Computed values

## (1 1 0)-oriented Pb2SSe surface (P4/mmm), 12.0 Å thick
DFT-PBEsol results
electron affinity χ: 3.45 eV